Simulation summary

K2NiF6 (Fm-3m) / DFT-PBEsol / ρ 3.175 g/cm³ / mean NN distance 2.025 angstrom / unit-cell edge length a 8.066 angstrom / average of the 12 shortest interatomic distances from the K site 2.861 angstrom [lab value: a = 8.124 Å (K2PtCl6 type)]
ordered TaGe0.5Si1.5 (P4mm) / DFT-PBEsol / ρ 9.725 g/cm³ / mean NN distance 2.685 angstrom / unit-cell edge length a 3.280 angstrom / lattice parameter c 8.235 angstrom / average of the 10 shortest interatomic distances from the Ta site 2.706 angstrom
ceria (CeO2) (Fm-3m), +1% biaxial strain in the (001) plane / DFT (r2SCAN) / ρ 7.020 g/cm³ / mean NN distance 2.365 angstrom / shortest center-to-vertex distance in the O coordination polyhedron 2.365 angstrom / maximum first-shell bond length around oxygen 2.365 angstrom / strain perpendicular to the (001) plane -0.572 % [lab value: unstrained CeO2 (cubic, Fm-3m): density 7.3 g/cm³]
fcc La, -1% (001) biaxial strain / DFT-PBEsol / ρ 7.022 g/cm³ / mean NN distance 3.575 angstrom / shortest center-to-vertex distance in the La coordination polyhedron 3.575 angstrom / maximum first-shell bond length around lanthanum 3.605 angstrom / strain perpendicular to the (001) plane 0.622 % [lab value: unstrained La (fcc, Fm-3m): density 6.15 g/cm³ (293 K)]
TlBiTeSe (C2/m) / DFT-PBEsol / ρ 8.297 g/cm³ / mean NN distance 3.056 angstrom / unit-cell edge length a 15.36 angstrom / cell parameter along the b axis 4.365 angstrom / lattice parameter c 7.492 angstrom / lattice angle β of the conventional cell 98.92 degrees
La3YS4 (Pm-3m) / DFT-PBEsol / ρ 5.598 g/cm³ / mean NN distance 2.864 angstrom / unit-cell edge length a 5.729 angstrom / mean La–neighbor distance (6 nearest neighbors) 2.864 angstrom / mean Y–neighbor distance (6 nearest neighbors) 2.864 angstrom
Si3HfCN3 (P4mm) / DFT-PBEsol / ρ 7.011 g/cm³ / mean NN distance 1.913 angstrom / unit-cell edge length a 2.828 angstrom / lattice parameter c 9.380 angstrom / average of the 6 shortest interatomic distances from the Si site 2.068 angstrom
NiRuAl2 (P4/mmm) / DFT-PBEsol / ρ 7.085 g/cm³ / mean NN distance 2.534 angstrom / unit-cell edge length a 2.971 angstrom / lattice parameter c 5.675 angstrom / average of the 8 shortest interatomic distances from the Ru site 2.538 angstrom